Simulation summary

formula	system	functional	remark	result
Ta-O hydrolysis step in acidic wet etching of Ta2O5 (modeled by the TaO(OH)2-OTaO(OH)2 cluster) with aqueous H3O⁺	hydrolysis reaction, 6 additional explicit waters, etchant concentration 1 mol/L	PBE0-D3(BJ)/SMD//B3LYP-D4	this method missed its lab check; includes the metal's uptake of water; the metal may hold too few waters; forms with a further bridge, which can be much lower, were left out	activation free energy ΔG‡ for breaking the Ta-O bond at 25 °C (referenced to infinitely separated reactants) -33.0 kJ mol⁻¹; product-complex free energy at 25 °C, referenced to the free reactants -60.0 kJ mol⁻¹
solution-phase oxidation of the Ge-Ge linkage of GeH2(GeH3)-GeH3 (a molecular cluster representing germanium) by H2O2 together with HF in water	3 more explicit waters, c(etchant) = 1 mol/L, etchant preassembled, oxidation in one step	r2SCAN-D4/SMD//B3LYP-D4	this method missed its lab check	ΔG‡ relative to separated reactants for 2 Ge-O bonds forming, Ge-Ge bond breaking, O-O bond breaking and 2 H transfers, 25 °C 101.0 kJ mol⁻¹
the aqueous cleavage of the W-O bond of WO2(OH)-OWO2OH (a cluster model of WO3) by acid hydrolysis with H3O⁺	1 further explicit water, etchant at 1 mol/L, hydrolysis	ωB97M-V/C-PCM//B3LYP-D4	this method missed its lab check; in ωB97M-V/SMD it lies below a neighboring minimum, so is no barrier from that side; includes the metal's uptake of water; the metal may hold too few waters; with so few waters the separated reactants lie too high, so the etchant seems too reactive; forms with a further bridge, which can be much lower, were left out	activation free energy ΔG‡ for breaking the W-O bond at 25 °C (referenced to infinitely separated reactants) 39.3 kJ mol⁻¹